Computed values

| compound | symmetry | case | functional | remark | relative energy vs. the Cm ordering with 44% heteroatomic pairs [meV atom⁻¹] |
|---|---|---|---|---|---|
| In4Se5S3 | Cm | Cm order with 52% unlike pairs | DFT-r2SCAN | doubtful: it includes the strain energy of another functional's geometry | -3.608 |
| B$_2$SbAs | Cm | Cm order with 56% unlike pairs | DFT-HSE06 | - | -11.18 |